crystal  symmetry  system  theory  remark  result
W  Im-3m  free-standing 0.67 nm thick (110) film, 3 atomic layers, with 7 F atoms/nm² adsorbed in an ordered layer on the top face  PBEsol + non-self-consistent spin-orbit coupling on rescaled r2SCAN geometries  -  density of states at the Fermi level (per atom of the conductor) 0.710 states/(eV atom)
NH₂/NH-terminated amorphous Si₃N₄ (4.3 NH₂/nm², 4.3 NH/nm²)  -  reaction N-H* + Ru(PhEt)(Et-chd) → N-Ru(Et-chd)(PhEt·H)* (Ru(PhEt)(Et-chd) = (1-ethyl-1,4-cyclohexadiene)(ethylbenzene)ruthenium) at a full inhibitor layer of acetic acid (bound by AcOH + NH2* → C2H3O2* + NH3; 4.3 per nm²), A = 1.16 nm², P = 10 Pa  transition-state theory on HSE06-D3(BJ)//r2SCAN+rVV10  not checked against measurements; crowded by its periodic images; its edge-sharing tetrahedra may be unusually reactive; one patch of a glass that a learned potential made; the product can fall back, so it assumes a further step that takes 1 s; the slab has a lower form; with estimated vibrations  log10 of the net rate per site in s⁻¹, ignoring competing reactions (150 °C) -41.2; log10 of the net rate per site in s⁻¹, ignoring competing reactions (250 °C) -36.3; log10 of the net rate per site in s⁻¹, ignoring competing reactions (350 °C) -33.0
reaction CH₂CCH₂* + O* → CH₂CCH* + OH* on the Mo(321) surface  -  -  harmonic transition-state theory on RPBE//rev-vdW-DF2  -  log10 of the forward rate constant in s⁻¹ (200 °C, per site at unit coverages) 2.3; log10 of the forward rate constant in s⁻¹ (300 °C, per site at unit coverages) 4.2; log10 of the forward rate constant in s⁻¹ (400 °C, per site at unit coverages) 5.5; log10 of the backward rate constant in s⁻¹ (300 °C, per site at unit coverages) 2.7
F on O's site in amorphous In-Ga oxide (In:Ga = 3:1)  -  at an O site originally bonded to In at 2.14 Å, In at 2.19 Å, In at 2.28 Å  r2SCAN  a learned potential made the glass; not checked against measurements; one site in one model; in a larger cell the conduction band may take its electrons  transition level below conduction band (+1/-1) -1.79 eV